DFT results

* SiGe<sub>3</sub>C<sub>4</sub> (No. 8): HSE06 theoretical band gap 2.87 eV
* (110) SnNbTiHf surface (No. 99), 12.3 Å film: HSE06 theoretical band gap 0.00 eV
* (11-20) CsO<sub>3</sub>Br surface (No. 160), 6.4 Å film: PBEsol theoretical band gap 4.38 eV
* ScGeTaO<sub>6</sub> (No. 102): PBEsol theoretical band gap 2.32 eV